First-principles data

With GGA-PBEsol, we obtain for intermetallic W₄Mo [R-3m] a D(E) averaged from about 0.2 eV below to about 0.2 eV above EF of 0.494 states/eV per atom.
With PET-OMat-S+D3(BJ) (machine-learned potential), we obtain for Ge₃O₈Sn [Immm] ([010] axis strained by +1.6%, remaining dimensions unchanged) an energy relative to the unstrained structure of 3.257 meV/atom and a σ_uniaxial (tensile > 0) of 6.172 GPa.